{"formula": "hexagonal SrCdBiH", "sg": "P63mc, hexagonal", "case": "element: Sr", "xc": "PET-OMAD, harmonic, on a structure that the potential relaxed and DFT didn't", "single-axis rms vibrational amplitude of strontium at 298 K with a machine learning interatomic potential [Å]": 0.132}